compound  symmetry  case  theory  remark  result
CTa₂  P-3m1, No. 164  fixed CV₂ cell  r²SCAN  -  density of states N(E) averaged over approximately EF ± 0.2 eV 0.304 states/eV per atom; average vF 5.301 10⁵ m/s
ordered Ga₀.₅Al₀.₅As₀.₅P₀.₅  I2₁2₁2₁, No. 24  -  r²SCAN  -  bulk modulus 82 GPa
NiAg₃  Pm-3m, No. 221  -  AM05  doubtful  density of states N(E) averaged over approximately EF ± 0.2 eV 0.506 states/eV per atom
Pd₃Li₃Al₂  Pmm2, No. 25  -  PBE  -  ΔHf -0.51 eV atom⁻¹
CoZrNi₂Si₄  Pm, No. 6  -  PW91  -  density of states N(E) averaged over approximately EF ± 0.2 eV 0.486 states/eV per atom
GeTiO₄  Cmmm, No. 65  fixed GeSiO₄ cell  mBJ  -  computed lowest direct bandgap 2.841 eV
Al₃Te₄  Fd-3m, No. 227  -  MACE-MPA-0 (machine-learned potential)  -  longitudinal sound speed in the polycrystalline material 3.990 km s⁻¹; shear sound speed (polycrystalline) 2.067 km s⁻¹; ΘD (elastic) 226.1 K
SnGe₄Si  P3m1, No. 156  -  PET-OMat-S (machine-learned potential)  -  polycrystalline shear modulus in the Voigt-Reuss-Hill approximation 36.02 GPa; polycrystalline Young's modulus (Hill) 88.29 GPa; second-order elastic constant C11 104.2 GPa; second-order elastic constant C12 28.39 GPa; second-order elastic constant C13 24.87 GPa; second-order elastic constant C33 118.3 GPa
CaSrSn2O6  Fm-3m  -  rigid-ion Morse (force field)  -  longitudinal sound speed in the polycrystalline material 6.973 km s⁻¹; shear sound speed (polycrystalline) 4.019 km s⁻¹; ΘD (elastic) 562.0 K
ordered Si₀.₅Ge₀.₅O₂  F-43m, No. 216  -  PBEsol  -  lowest q = 0 optical phonon frequency ν_opt (minus sign if imaginary) -125.6 cm-1
Co5Ge2Si3  P4/mmm  -  SevenNet-0 (machine-learned potential)  -  volume 11.5 Å³/atom
Sr₂TiSnO₆  P4/mmm, No. 123  -  PBEsol  -  volume 12.6 Å³/atom